Computed values

Within r²SCAN, trigonal AlGaNAs in P3m1 is found to have a density of states within about 0.2 eV of the Fermi energy of 0.130 states/eV per atom.